the RPA on a reaction (on r2SCAN's orbitals, with some energies from r2SCAN) run on zincblende BAs, reaction: release_As (remark: from its rivals) finished: RPA energy cost of As loss as the elemental solid = 0.13 eV per As atom